Task: estimate the MACE-MPA-0 (machine-learned potential) result for Cd2TeSe (P-4m2).
Answer: average volume per atom 33.3 Å3/atom

Task: estimate the PBE+D4 result for Al2AsSb (Pmn2_1).
Answer: average volume per atom 25.9 Å3/atom